First-principles data

| Formula | Space group | Case | Method | Remark | Result |
|---|---|---|---|---|---|
| BaSi2(11-20) slab | P6/mmm, no. 191 | 10.2 Å film | DFT-PBEsol | - | surface energy 0.49 J m-2 |
| Cd10SeSTe8 | Pm | - | DFT-r2SCAN | - | mass density 5.584 g/cc; nearest-neighbor distance averaged over all atoms 2.760 Å; lattice parameter a 7.896 Å; lattice parameter b 4.567 Å; unit cell dimension c 18.79 Å; β (conventional cell) 98.00 degrees |
| Al3AsSb2 | P-4m2, no. 115 | neutral interstitial hydrogen (H(i)), 24-atom cell | DFT-PBE | doubtful | net spin magnetisation per cell 0.319 Bohr magnetons; max. atomic spin moment ms 0.026 Bohr magnetons |
| Zr2AlN | P63/mmc | Hf substituting for Zr, 25% Hf | DFT-PBEsol | - | D(E) averaged from about 0.4 eV below to about 0.4 eV above EF 0.365 states/eV per atom |